{"compound": "Rb3NaRu2O8", "space_group": "P-3m1, no. 164", "system": "neutral native Rb interstitial, 28 atoms per supercell", "method": "GGA-PBEsol", "total magnetic moment per cell [μB]": 7, "largest local magnetic moment (spin contribution) [μB]": 0.824}